Task: estimate the DFT-PBEsol result for Mg4Zn2Se5Te in P3m1.
Answer: hole conductivity effective mass (directional harmonic mean) 0.457 m_e